Calculated properties

6H-SiC was studied in HSE06, where its theoretical energy band gap equals 3.0 eV. Experimentally, it has a band gap of 3.0 eV (6H, 300 K, indirect).
Within GFN1-xTB (tight binding), brookite TiO2 [Pbca] (-1.5% uniaxial strain along [010], other dimensions held) is found to have a strain-induced change in total energy of 1.681 meV atom⁻¹ and a σ (uniaxial, tension positive) of -3.767 GPa.
Within PBE+D3(BJ), NbPtSe2Te2 [Pm] is found to have a volumetric mass density of 8.537 g/cm3, a nearest-neighbor distance averaged over all atoms of 2.631 angstrom, a cell length a of 5.981 angstrom, a lattice parameter b of 3.681 angstrom, a c-axis lattice parameter of 6.194 angstrom and a conventional unit cell angle β of 90.62 deg.
NbVC [P3m1] was studied in PET-OMat-S (machine-learned potential), where its shear modulus (VRH average) equals 75.40 GPa, its Hill-averaged Young's modulus equals 201.7 GPa, its C11 equals 375.8 GPa, its C12 equals 122.6 GPa, its C13 equals 127.2 GPa and its C33 equals 358.8 GPa.
ScGe2SbTe5 [P3m1] (+2.4% biaxial strain in the (0001) plane) was studied in HSE06, where its theoretical direct gap E_g,dir equals 0.625 eV.
Within r2SCAN, La3Ta2N3O4 [I-4m2] (-1.5% uniaxial strain along [110]) is found to have a volume of 14 Å³/atom.
Within LDA, BeIn2SiC2 [P-6m2] is found to have a density of states N(E) averaged over approximately E_F ± 0.2 eV of 0.220 states/eV per atom.
rock-salt CdTe [Fm-3m] was studied in PBE, where its incompressibility equals 47 GPa. In the lab, it shows a bulk modulus of 68.7 GPa (6-coordinate, high-pressure phase).
Within PBEsol, InRuSn4 [I4/mcm] is found to have a volume of 23 Å³/atom.
Within PET-OMAD-S (machine-learned potential), KCNS [Pbcm] is found to have an enthalpy of formation of -0.4 eV per atom. Measurements on KCNS (Pbcm) find a formation enthalpy of -48.62 kcal/mol (298 K, thiocyanate).
Within PBE, ordered CdAl0.5In1.5O4 [R-3m] (+1.2% biaxial strain in the (0001) plane) is found to have an average electron effective mass of 0.17 m_e.
Within MACE-MPA-0 (machine-learned potential), AgPd2AuSb2 [P3m1] is found to have a softest optical mode frequency at q = 0 (negative if unstable) of 45.10 cm⁻¹.
ordered SnS0.25Se1.75 [Pm] was studied in TPSS (remark: doubtful: it includes the strain energy of another functional's geometry), where its enthalpy of formation equals -0.4 eV per atom.
LaYSc2O6 [R32] was studied in r2SCAN, where its enthalpy of formation equals -3.8 eV per atom.
NaLaZr2O6 [P4/mmm] was studied in SevenNet-0 (machine-learned potential), where its volume equals 14 Å³/atom.
Al2GaP2As [P3m1] (+3% biaxial strain in the (10-10) plane, other dimensions held) was studied in LDA, where its average electron effective mass equals 0.08 m_e.
In8SeS4Te3 [Cmm2] (-0.75% uniaxial strain along [001]) was studied in PBEsol, where its cell length a equals 6.776 angstrom, its lattice parameter b equals 11.44 angstrom, its c-axis lattice parameter equals 11.12 angstrom, its volumetric mass density equals 5.810 g/cm3, its nearest-neighbor distance averaged over all atoms equals 2.759 angstrom and its smallest first-neighbour distance of indium equals 2.499 angstrom.
ordered TiTa0.5Nb0.5Ru2 [P4/mmm] (+1% biaxial strain in the (001) plane) was studied in PBEsol, where its cell length a equals 4.419 angstrom, its c-axis lattice parameter equals 6.126 angstrom, its volumetric mass density equals 10.74 g/cm3, its nearest-neighbor distance averaged over all atoms equals 2.686 angstrom, its smallest first-neighbour distance of ruthenium equals 2.684 angstrom and its d_max from Ru to its first coordination shell equals 2.693 angstrom.
Nb4CN3 [Cmmm] was studied in r2SCAN, where its volume equals 11 Å³/atom.
Within PBE+D3(BJ), Ga6SeS5 [Cm] (+3% biaxial strain in the (100) plane) is found to have a cell length a of 15.71 angstrom, a lattice parameter b of 3.756 angstrom, a c-axis lattice parameter of 11.79 angstrom, a volumetric mass density of 3.938 g/cm3, a nearest-neighbor distance averaged over all atoms of 2.374 angstrom and a smallest first-neighbour distance of gallium of 2.352 angstrom.
VWCN [Pmm2] (on the lattice of TaWCN) was studied in PBEsol, where its density of states N(E) averaged over approximately E_F ± 0.2 eV equals 0.158 states/eV per atom and its avg. Fermi velocity v_F equals 2.876 10⁵ m/s.
La2PtTiS6 [Fm-3m] (on the lattice of La2NiTiS6) was studied in PBE, where its density of states N(E) averaged over approximately E_F ± 0.2 eV equals 0.396 states/eV per atom.
LaMnAu2 [P4/mmm] was studied in r2SCAN (remark: doubtful: it includes the strain energy of another functional's geometry), where its enthalpy of formation equals -0.5 eV per atom.
KAlZr2O6 [P4/mmm] was studied in PBEsol (remark: doubtful: the gap is so narrow that the bands may be crossed or inverted), where its theoretical direct gap E_g,dir equals 0.426 eV.